Calculated properties

amorphous SiO2 surface bearing 4.1 OH groups per nm², Mo(CO)6 adsorbed on a full inhibitor layer of methanesulfonic acid (bound by MeSO3H + OH* → CH3SO3* + H2O; 3.4 per nm²), 1.45 nm² cell, gas at 10 Pa by transition-state theory on HSE06-D3(BJ)//r2SCAN+rVV10 (remark: not checked against measurements; one patch of a glass that a learned potential made; the slab has a lower form; with estimated vibrations) => log10 of the equilibrium fractional coverage by the intact molecule at 250 °C, ignoring reactions -6.9